Within PET-OMat-S (machine-learned potential), V6AgNi (space group No. 200) is found to have a bulk modulus of 173 GPa. Within DFT-HSE06, Ga4Al3NP6 (space group No. 160) is found to have a V/N of 19.0 A^3/atom.